Simulation summary

Pt2YLa2 in #127, neutral point defect V_Y, relative to the pure elements, supercell of 30 atoms by SG4 (remark: doubtful: it includes the strain energy of another functional's geometry) → formation energy 1.50 eV
Ni2PdGe4 in #166 by HSE06 → density of states within about 0.4 eV of the Fermi energy 0.268 states/eV per atom
InCuSi2O6 in #146, point defect B_Si (site 1 of 2), 1 out of 8 by revTPSS (remark: doubtful: it includes the strain energy of another functional's geometry) → substitution energy E_sub 3.20 eV
Au5YMg4 in #123, point defect Ga_Au (site 1 of 3), 1 out of 20 by r2SCAN (remark: doubtful: the k-mesh, or the interpolation on it, may be too coarse) → lattice parameter a 3.345 Å, c 16.65 Å
TaVSi in P-62m by r2SCAN → V/N 14.7 A^3/atom
Ru4VSc3 in #123, point defect Zr_Sc (14-fold site), 1 out of 12 by mBEEF (remark: doubtful: it includes the strain energy of another functional's geometry) → substitution energy E_sub -0.42 eV
SnRh6Mg5 in #65, (010) surface plane, 19.7 Å slab by HSE06 → computed bandgap 0.00 eV
PtLaGe3 in #107 by PBEsol (remark: without LO-TO splitting) → highest phonon wavenumber at q = 0 (without LO–TO splitting) 241 cm^-1
Sn2Nb2S7Se in #156 by vdW-DF2 → density of states within about 0.4 eV of the Fermi energy 0.355 states/eV per atom
H4Pb2CuO4Cl2 in #99, point defect Se_Cl (1-fold site), 1 out of 4 by HSE06 → lattice parameter a 5.929 Å, c 5.532 Å, average distance from the dopant atom to the nearest neighboring atom 2.600 Å, change in average atomic volume 0.050 %
Ga3InN2Sb2 in #5, point defect Zn_In, 1 out of 4 by r2SCAN → density of states within about 0.4 eV of the Fermi energy 0.190 states/eV per atom
Mg2Ni3In in P63/mmc, (11-20) surface, 7.6 Å film by PBEsol → density of states within about 0.2 eV of the Fermi energy 0.662 states/eV per atom